DFT results

short-circuited Pt(001)/BaTiO₃(001)/Pt(001) capacitor with a tetragonal P4mm film, 16 cation planes thick, ending in TiO2 below and BaO above, fcc Pt strained to fit the film, abrupt single-domain model, polarized toward the top interface, at the interface that the polarization points away from | r2SCAN+rVV10 (remark: not checked against measurements) | areal number density of film O to electrode Pt contacts: 12.7 per nm² | shortest distance from a film oxygen atom to an electrode platinum atom: 2.10 Å | average contact length d_avg from oxygen in the film to platinum in the electrode: 2.11 Å | areal number density of film Ti to electrode Pt contacts: 25.4 per nm² | shortest distance from a film titanium atom to an electrode platinum atom: 2.94 Å | average contact length d_avg from titanium in the film to platinum in the electrode: 2.94 Å
short-circuited Pt(001)/PbTiO₃(001)/Pt(001) capacitor with a tetragonal P4mm film, 9 cation planes thick, ending in TiO2, fcc Pt strained to fit the film, abrupt single-domain model, at the interface that the polarization points away from | r2SCAN+rVV10 (remark: not checked against measurements) | areal number density of film O to electrode Pt contacts: 13.3 per nm² | shortest distance from a film oxygen atom to an electrode platinum atom: 2.08 Å | average contact length d_avg from oxygen in the film to platinum in the electrode: 2.08 Å | areal number density of film Ti to electrode Pt contacts: 26.6 per nm² | shortest distance from a film titanium atom to an electrode platinum atom: 3.01 Å | average contact length d_avg from titanium in the film to platinum in the electrode: 3.01 Å
short-circuited Pt(001)/KNbO₃(001)/Pt(001) capacitor with a tetragonal P4mm film, 17 cation planes thick, ending in KO, fcc Pt strained to fit the film, abrupt single-domain model, at the interface that the polarization points toward | r2SCAN+rVV10 (remark: not checked against measurements) | areal number density of film O to electrode Pt contacts: 6.3 per nm² | shortest distance from a film oxygen atom to an electrode platinum atom: 2.16 Å | average contact length d_avg from oxygen in the film to platinum in the electrode: 2.16 Å | areal number density of film K to electrode Pt contacts: 31.7 per nm² | shortest distance from a film potassium atom to an electrode platinum atom: 2.79 Å | average contact length d_avg from potassium in the film to platinum in the electrode: 3.49 Å
short-circuited metal-insulator-metal stack (metal: Pt(111), insulator: wurtzite Zn₀.₆₇Mg₀.₃₃O(0001)), 8 cation planes thick, ordered alloy with zigzag chains of the rarer cation, fcc Pt strained to fit the film, abrupt single-domain model, at the interface that the polarization points away from | r2SCAN+rVV10 (remark: not checked against measurements) | areal number density of film O to electrode Pt contacts: 11.0 per nm² | shortest distance from a film oxygen atom to an electrode platinum atom: 2.16 Å | average contact length d_avg from oxygen in the film to platinum in the electrode: 2.17 Å | areal number density of film Zn to electrode Pt contacts: 3.7 per nm² | shortest distance from a film zinc atom to an electrode platinum atom: 2.65 Å | average contact length d_avg from zinc in the film to platinum in the electrode: 2.65 Å
shorted metal-ferroelectric-metal structure of Pca2_1 Hf₀.₅Zr₀.₅O₂(001) with Pt(110) as top and bottom electrodes, 8 cation planes thick, ordered alloy, fcc Pt strained to fit the film, abrupt single-domain model, polarization counted from cubic fluorite, at the interface that the polarization points toward | r2SCAN+rVV10 (remark: not checked against measurements; the electrode is strained by up to 5.7%; an electrode reconstructed; the film reconstructed here) | areal number density of film O to electrode Pt contacts: 5.0 per nm² | shortest distance from a film oxygen atom to an electrode platinum atom: 2.09 Å | average contact length d_avg from oxygen in the film to platinum in the electrode: 2.15 Å | areal number density of film Hf to electrode Pt contacts: 10.1 per nm² | shortest distance from a film hafnium atom to an electrode platinum atom: 2.64 Å | average contact length d_avg from hafnium in the film to platinum in the electrode: 2.97 Å